Calculated properties

anatase TiO2 (I41/amd), In migration by the interstitial mechanism, path: the lowest for long-range travel, charge +3; GGA-PBEsol (remark: not checked against measurements); migration barrier 0.82 eV; volume of migration, defined as +∂E_m/∂p -5.5 Å³; ∂E_m/∂ε_biax in the (001) plane, tensile strain positive 93 meV/%; lowest (signed) strain coefficient of the migration energy among orientations, under uniaxial tension along [100] -78 meV/%; upper limit over orientations of the slope of hopping barrier versus tensile strain, uniaxial loading along [100] 155 meV/%
ZrN (#225), tungsten interstitial migration; HSE06 on r²SCAN geometries (remark: not checked against measurements; a hybrid on so coarse a k-mesh is unreliable in a metal); migration energy for three-dimensional diffusion 1.80 eV
the Si vacancy on Si-terminated B20 RhSi(110), ideal cut, lowest-energy termination; RPBE (remark: the same calculation in r2SCAN missed its lab check on pure metals' adatoms); migration barrier parallel to [001] 1.58 eV; activation energy Q for [001] diffusion, formation plus migration, at exact stoichiometry and 300 °C 2.12 eV
MoSi2 (#139), tin interstitial migration; optB86b-vdW on r²SCAN geometries (remark: not checked against measurements; a lower, disordered structure isn't counted); in-plane migration barrier, (001) plane 2.23 eV; upper limit on the migration energy for diffusion in all three dimensions 3.45 eV
baddeleyite-type HfO2, cobalt interstitial migration, path: the lowest for long-range travel along one line, charge +2; r²SCAN (remark: a change of spin could lower the barrier; not checked against measurements); migration barrier 3.36 eV
Ru2Al3 (#139), aluminum vacancy (V_Al); r²SCAN (remark: this method missed its lab check on diffusion in compounds; uses lower magnetic states in which it wasn't relaxed); migration barrier in the basal plane 0.91 eV; activation energy for diffusion in the basal plane (formation + migration), stoichiometric crystal at 300 °C 3.25 eV
CuAl2 (I4/mcm), Cu vacancy; RPBE (remark: the same calculation in r2SCAN missed its lab check on diffusion in compounds); migration barrier in the basal plane 1.17 eV; activation energy for diffusion in the basal plane (formation + migration), stoichiometric crystal at 300 °C 1.95 eV; c-axis migration barrier 0.69 eV; E_a of diffusion along [001], formation energy included, stoichiometric material at 300 °C 1.46 eV
diffusion of the interstitial H in bulk diamond-cubic Si, charge +1; GGA-PBEsol (remark: not checked against measurements; no finite-size charge correction); migration energy 0.31 eV
TiN (#225), silver interstitial migration; RPBE on r²SCAN geometries (remark: not checked against measurements); migration energy for three-dimensional diffusion 0.57 eV; E_sol of Ag at the highest saddle point (μ_Ag = E_bulk) 12.54 eV
Pd2Si (#189), Si_Pd-V_Pd pair; RPBE (remark: the same calculation in r2SCAN missed its lab check on diffusion in compounds; its lowest form is 2 × Pd vacancy plus Si interstitial; a lower path may exist; may depend on the cell's size; the crystal distorts easily, so it may depend on the cell); c-axis migration barrier 1.26 eV; migration energy along c, referenced to the lowest-energy metastable state on the migration path 1.14 eV; energy of the saddle point for c-axis diffusion above the unreconstructed defect configuration 0.88 eV
diffusion of the Sc self-interstitial along the Σ5 (210)[001] symmetric tilt grain boundary in L12 Al3Sc; r²SCAN (remark: not checked against measurements; the defect's lowest form includes an antisite, and might come apart; a path might leave an antisite behind; may depend on the cell's width); E_m along [1-20] 2.66 eV; lowest-direction migration energy relative to bulk 1.14 eV; migration barrier in the easiest direction minus the bulk's, plus the segregation energy -2.45 eV
Ti2AlC (#194), silver interstitial migration; HSE06 on r²SCAN geometries (remark: not checked against measurements; a hybrid on so coarse a k-mesh is unreliable in a metal); in-plane migration barrier, (001) plane 0.29 eV
homoepitaxial Al adatom on fcc Al(210), bulk-terminated surface; GGA-PBEsol (remark: the same calculation in r2SCAN missed its lab check; this ideal face wouldn't be stable in equilibrium); migration barrier parallel to [001] 0.56 eV; energy barrier to migration at right angles to [001] 0.80 eV
Al surface vacancy on Al8Mo3(100) (C2/m, Al-terminated), ideally truncated crystal, lowest-energy surface termination, cell angle beta of 101 degrees; GGA-PBEsol (remark: the same calculation in r2SCAN missed its lab check on pure metals' adatoms); migration barrier parallel to [0-10] 0.74 eV; activation energy Q for [0-10] diffusion, formation plus migration, at exact stoichiometry and 300 °C 1.48 eV; energy barrier to migration at right angles to [0-10] 1.77 eV; sum of formation and migration energies for diffusion across [0-10], stoichiometric composition at 300 °C 2.51 eV
monoclinic Ga2O3, palladium interstitial migration, path: the lowest for long-range travel along one line, charge 0; r²SCAN (remark: not checked against measurements); migration barrier 0.45 eV; volume of migration, defined as +∂E_m/∂p -1.0 Å³; ∂E_m/∂ε_biax in the (001) plane, tensile strain positive 17 meV/%; dE_m/dε (uniaxial stress ∥ [100], tensile ε > 0) -5 meV/%
Al3Ni (#62), Ni_Al-V_Al pair; GGA-PBEsol (remark: the same calculation in r2SCAN missed its lab check on diffusion in compounds; its lowest form is Ni vacancy plus 2 × Ni on Al's site; a lower path may exist); migration energy along a 1.11 eV; Q_a (E_f + E_m), stoichiometric crystal at 300 °C 3.45 eV; a-direction migration barrier E_m (reference: lowest metastable intermediate on the path) 0.86 eV; migration energy E_m (∥ b) 1.24 eV; b-axis diffusion activation energy, E_f + E_m, stoichiometric crystal at 300 °C 3.58 eV; activation energy for b-axis migration, measured from the lowest-lying metastable configuration on the path 1.07 eV